DFT results

PbZrO3 in Pbam, Ge on Zr's site by r2SCAN with HSE06 band edges (remark: the carriers may be the host's own; a charge may not be stable) -> ZPL of the conduction-band-to-defect transition (initial charge state +4) 3.05 eV, Franck–Condon shift for electron capture at charge +4 0.85 eV, PL FWHM (300 K, electron capture, initial charge +4) 0.53 eV
Cu2O in Pn-3m, interstitial H, net spin 1 μB at charge 0 and 0 μB at charge -1, in a metastable form at charge -1 by HISS + one-dimensional multiphonon theory with HSE06 coupling (remark: such values missed their lab check badly, and real capture can be far faster) -> electron capture cross-section σ_n at 300 K via direct multiphonon emission, defect charge q = 0 before capture 6e-22 cm²
MgZnO2(Pmc21):W_Zn 12.5%, 2.6×10²¹ cm⁻³, ordered alloy, periodic array of neutral dopants, at the undoped r2SCAN lattice, site symmetry m, no spin-orbit coupling by LAK on r2SCAN geometries (remark: not checked against measurements; the host is distorted throughout the cell; another form is close in energy, and other methods may prefer it; the valence band edge is ill-defined) -> band centre of the lowest spin-majority W d band within the conduction band, measured from the valence band maximum 4.40 eV, bottom of the lowest W d level in the majority-spin channel of the conduction band, relative to the valence band maximum 4.18 eV, lowest majority-spin W d CB resonance, upper edge above E_v 4.69 eV, electron occupancy of the lowest spin-up (majority) W d level in the conduction band 0.0 %, tungsten share of the lowest majority-spin W d band in the conduction band 60 %
otherwise clean 2×2-reconstructed InP(111)A, reaction C2H5* → H* + C2H4(g) (β-hydride elimination; the group's β H atom goes to a surface P atom that is bonded to its site) at two bonded surface atoms (In-C2H5 and bare P), 1.80 nm² cell by transition-state theory on HSE06-D3(BJ)//r2SCAN+rVV10 (remark: not checked against measurements) -> log10 of the rate constant in s⁻¹ at 400 °C 5.4, log10 of the rate constant in s⁻¹ at 550 °C 6.7, log10 of the rate constant in s⁻¹ at 700 °C 7.6
clean (111)A surface of GaAs with 2×2 reconstruction, reaction Zn(C2H5)2(g) → ZnC2H5* + C2H5* (dissociative adsorption; ZnC2H5 goes to the As atom and C2H5 to the Ga atom) at two bonded surface atoms (bare Ga and bare As), 1.66 nm² cell by r2SCAN+rVV10 -> ZPE correction to the adsorption energy of the unreacted adsorbed state 0.00 eV, zero-point vibrational energy (ZPVE) correction to the reaction energy of the product relative to the separated reactants 0.03 eV
amorphous InGaZnO4 with 6.9 OH per nm², N atom (in C6H18N3Ta; bonded to 2 C and Ta; N-C 1.45 Å, N-Ta 1.99 Å; one of 2 alike) of the adsorbed product of the step O-H* + O-Ta(NMe2)4* → (O)2Ta(NMe2)3* + HNMe2 (earlier: Ta(NMe2)5 binds at O-H and loses NMe2 as HNMe2), coverage 0.86 per nm² by r2SCAN ΔSCF on r2SCAN+rVV10 geometries (remark: not checked against measurements; one small patch, and a learned potential made the glass; the surface is metastable, as it has a lower form; the product may have lower forms) -> nitrogen 1s core-level binding-energy shift relative to N bonded to 2 C and Ta in gaseous Ta[N(CH3)2]5, mean of 5 atoms of this kind 0.43 eV, initial-state N 1s chemical shift relative to N bonded to 2 C and Ta in gaseous PDMAT, averaged over 5 such sites 1.24 eV, final-state component of the N 1s XPS shift relative to N with 2 C and Ta neighbors in gaseous pentakis(dimethylamido)tantalum, a mean over 5 such atoms -0.81 eV
amorphous multicomponent oxide with In, Ga and Zn cations in a mole ratio of 3:1:1, O atom (bonded to 3 In and 1 Ga; 3.76 Å from the defect) at interstitial H (charge -1; as H on metal; nearest metals In at 1.8 Å, In at 2.0 Å, Ga at 3.2 Å, Zn at 3.3 Å and Ga at 3.5 Å) by r2SCAN meta-GGA (remark: not checked against measurements; a learned potential made the glass; usually not the lowest form at this charge; without the cell's charged background, about 0.2 eV higher per unit of positive charge; with the core hole its sign may differ) -> initial-state chemical shift of the O 1s binding energy from its mean in the defect-free film 0.35 eV, defect-induced initial-state shift in the O 1s binding energy of the same atom -0.01 eV
zinc-blende gallium phosphide, H_i–Zn_Ga center, charge -1, spin 1/2, about Cs symmetry, nucleus: Ga with 4 P at 2.37 to 2.58 Å, with the most spin by PBEsol on HSE06 geometries (remark: this charge is never the stable one; the isotropic part lacks core polarization) -> isotropic hyperfine parameter a(⁶⁹Ga) 1478 MHz, ⁶⁹Ga anisotropic hyperfine parameter b (A∥ = a + 2b) 48.5 MHz
monoclinic hafnium oxide in P2_1/c, v_O–S_O center, in its lowest form at each charge by r2SCAN meta-GGA (remark: its two charges lie on unlike sites or axes; not checked against measurements) -> (+2/+1) CTL above the VBM 3.47 eV, pressure dependence of the (+2/+1) level above E_V, d(E_T − E_V)/dP -40 meV/GPa, pressure coefficient of E_C − ε(+2/+1) 45 meV/GPa
3C-silicon carbide in F-43m, C_Si–Al_Si center, 3C polytype, charge -1, Cs symmetry, local vibrational mode: the highest of 4, mostly of atoms other than the defect's C, in a phonon gap by RPBE at r2SCAN's lattice (remark: its lab check passed, but had no case like this) -> wave number within the harmonic approximation 705 cm^-1
F loss from TiF4* to form TiF3* and F* on the Si-terminated (111) facet of C54-type TiSi2 already bearing 17.6 H adatoms per nm², 1.36 nm² cell by rev-vdW-DF2 (remark: the layer has a lower arrangement that the search missed; the surface itself rearranges; the layer rearranges into a higher form than its reference, and a lower one may exist; the search may have missed a lower arrangement of the layer; may include a further rebuilding of the surface) -> d(Ti–F) at the transition state for the bond being cleaved 3.60 Å, magnitude of the TS imaginary frequency with the slab atoms held fixed 9 cm^-1, net atomic Bader charges summed over the adsorbate in the transition state -0.57 e, zero-point vibrational energy correction to the forward reaction barrier 0.00 eV
amorphous multicomponent oxide with In, Ga and Zn cations in a mole ratio of 2:1:3, O atom (bonded to 1 In, 1 Ga and 1 Zn; 3.30 Å from the defect) at interstitial H (charge +1; as a hydroxyl; nearest metals In at 2.7 Å, In at 2.8 Å, Zn at 2.8 Å, Zn at 2.8 Å and Ga at 3.1 Å) by HSE06 on r2SCAN geometries (remark: such values missed their lab check; a learned potential made the glass; includes a lasting rearrangement of the glass) -> C_Q (e²qQ/h) of ¹⁷O 5.22 MHz
wurtzite indium nitride in P6_3mc, point defect Si_N by r2SCAN meta-GGA -> QTAIM charge of the Si atom with the defect in the +3 charge state 2.52 e
one-electron reduction of [WOF4(H2O)] to [WF4(OH)(H2O)] in water with uptake of one H⁺ by LC-ωPBE-D3(BJ)/SMD//B3LYP-D4 with no outer waters (remark: the same calculation in ωB97M-V/SMD missed its lab check; the method's mean absolute error on like measurements is 0.44 V) -> E° vs SHE -0.40 V
am-Ga2O3, O atom (bonded to 3 Ga; 2.84 Å from the defect) at interstitial H (charge -1; as H on metal; nearest metals Ga at 1.7 Å, Ga at 1.8 Å, Ga at 2.6 Å, Ga at 2.9 Å and Ga at 3.2 Å) by r2SCAN meta-GGA (remark: such values missed their lab check; a learned potential made the glass; usually not the lowest form at this charge) -> C_Q (e²qQ/h) of ¹⁷O 5.18 MHz, asymmetry parameter η of the electric field gradient tensor 0.57
Hf0.75Zr0.25O2 in the tetragonal P42/nmc phase with 3.12% germanium substitution on the cation sublattice, stress-free, one quasi-random Hf23Zr8GeO64 cell by r2SCAN+rVV10 -> mean q_B(Ge) 2.49 e, mean q_B(Hf) 2.74 e, mean q_B(Zr) 2.70 e, mean q_B(O) -1.36 e